Computed values

According to r2SCAN shifted to the HSE06 gap, CaMg2As2 (P-3m1) has a n(E ⊥ c) at 589 nm of 3.12 and a refractive index along the c axis at 589 nm of 3.24.
According to r2SCAN+rVV10 shifted to the HSE06 gap, RbAuBrCl2 (C2/m) has a refractive index along the c axis at 589 nm of 1.92, an index of refraction for b-polarized light (589 nm) of 2.25 and an index of refraction for 589 nm light polarized perpendicular to the bc-plane of 2.08.
According to r2SCAN+rVV10 shifted to the HSE06 gap, C26H20Eu2N4O18 (P-1) has a refractive index at 589 nm in a direction 54° from the a axis of 1.59, a refractive index at 589 nm for light polarized at 31° to b of 1.87 and a refractive index at 589 nm in a direction 42° from the a axis of 1.93.
According to r2SCAN shifted to the HSE06 gap, LaGdCu2O2S2 (P4mm) has a n(E ⊥ c) at 589 nm of 2.73 and a refractive index along the c axis at 589 nm of 2.57.
According to r2SCAN+rVV10 shifted to the HSE06 gap, ordered MgTe0.2Se0.8 (I-4m2) has a n(E ⊥ c) at 589 nm of 2.23 and a refractive index along the c axis at 589 nm of 2.24.
At the r2SCAN+rVV10 shifted to the HSE06 gap level, CsSr2Br5 (Immm) shows a refractive index along the a axis at 589 nm of 1.78, an index of refraction for b-polarized light (589 nm) of 1.80 and a refractive index along the c axis at 589 nm of 1.80.
At the r2SCAN+rVV10 shifted to the HSE06 gap level, NaNpH2Cl8 (P-1) shows a refractive index at 589 nm in a direction 41° from the a axis of 1.79, a RI at 589 nm (23° from the c axis) of 1.84 and a refractive index at 589 nm for light polarized at 34° to b of 1.87.
According to r2SCAN+rVV10 shifted to the HSE06 gap, C16H22Cl6F2N2Sn (P-1) has a refractive index at 589 nm for light polarized at 48° to b of 1.64, a refractive index at 589 nm in a direction 37° from the a axis of 1.81 and a RI at 589 nm (38° from the c axis) of 1.83.
At the r2SCAN shifted to the HSE06 gap+SOC level, AgBi(SO4)2 (R-3) shows a n(E ⊥ c) at 589 nm of 1.90 and a refractive index along the c axis at 589 nm of 1.92.
According to r2SCAN+rVV10 shifted to the HSE06 gap, RbNdSeS (R3m) has a n(E ⊥ c) at 589 nm of 2.40 and a refractive index along the c axis at 589 nm of 2.25.
At the r2SCAN+rVV10 shifted to the HSE06 gap level, K3Tb3HfS8 (R-3m) shows a n(E ⊥ c) at 589 nm of 2.39 and a refractive index along the c axis at 589 nm of 2.19.
At the r2SCAN+U+rVV10 shifted to the HSE06 gap level, LiAgMnI4 (I-4) shows a n(E ⊥ c) at 589 nm of 2.06 and a refractive index along the c axis at 589 nm of 2.05.
According to r2SCAN+U shifted to the HSE06 gap, CuMn2Ti3(PO4)6 (P1) has a RI at 589 nm (55° from the c axis) of 1.76, a RI at 589 nm (38° from the c axis) of 1.77 and a refractive index at 589 nm in a direction 24° from the a axis of 1.79.
At the r2SCAN shifted to the HSE06 gap+SOC level, Yb4OCl6 (P6_3mc) shows a n(E ⊥ c) at 589 nm of 2.06 and a refractive index along the c axis at 589 nm of 2.10.
At the r2SCAN shifted to the HSE06 gap level, barium pyrophosphate (Ba2P2O7) (P1) shows a refractive index at 589 nm in a direction 43° from the a axis of 1.66, a refractive index at 589 nm in a direction 50° from the a axis of 1.68 and a refractive index at 589 nm for light polarized at 20° to b of 1.70.
At the r2SCAN+rVV10 shifted to the HSE06 gap level, LiPb2Br4Cl (C2/m) shows a refractive index at 589 nm in a direction 4° from the a axis of 2.35, a refractive index at 589 nm nearly normal to the ab plane of 2.36 and an index of refraction for b-polarized light (589 nm) of 2.40.
According to r2SCAN shifted to the HSE06 gap+SOC, KAu3Te2 (P-3m1) has a n(E ⊥ c) at 589 nm of 3.66 and a refractive index along the c axis at 589 nm of 3.36.
At the r2SCAN+rVV10 shifted to the HSE06 gap level, PuHfBr6 (C2/m) shows a refractive index at 589 nm in a direction 54° from the a axis of 1.66, a RI at 589 nm (35° from the c axis) of 2.08 and an index of refraction for b-polarized light (589 nm) of 2.08.
At the r2SCAN+rVV10 shifted to the HSE06 gap level, Cs2MgZnP2 (Ibam) shows a refractive index along the a axis at 589 nm of 3.00, an index of refraction for b-polarized light (589 nm) of 2.81 and a refractive index along the c axis at 589 nm of 3.03.
At the r2SCAN shifted to the HSE06 gap level, KInMo2O8 (Pnma) shows a refractive index along the a axis at 589 nm of 1.96, an index of refraction for b-polarized light (589 nm) of 1.92 and a refractive index along the c axis at 589 nm of 1.94.
According to r2SCAN+U shifted to the HSE06 gap, manganese(III) phosphate (MnPO4) (C2/c) has a refractive index at 589 nm nearly normal to the ab plane of 1.68, a refractive index at 589 nm in a direction 7° from the a axis of 1.88 and an index of refraction for b-polarized light (589 nm) of 1.88. In experiments on MnPO4 (purpurite, Pnma), the refractive index is 1.92 (single crystal, at 589 nm, greatest principal value).
At the r2SCAN shifted to the HSE06 gap level, RbRh(PO4)2 (C2/m) shows a refractive index at 589 nm for light polarized at 15° to b of 0.54, a RI at 589 nm (38° from the c axis) of 0.93 and a refractive index at 589 nm in a direction 43° from the a axis of 1.18.
According to r2SCAN shifted to the HSE06 gap, ThB4O8 (C2/c) has a refractive index at 589 nm in a direction 4° from the a axis of 1.82, an index of refraction for b-polarized light (589 nm) of 1.83 and a refractive index at 589 nm nearly normal to the ab plane of 1.84.
At the r2SCAN shifted to the HSE06 gap level, CuPS3 (C2/m) shows an index of refraction for b-polarized light (589 nm) of 2.53, a RI at 589 nm (51° from the c axis) of 2.74 and a refractive index at 589 nm in a direction 16° from the a axis of 2.88.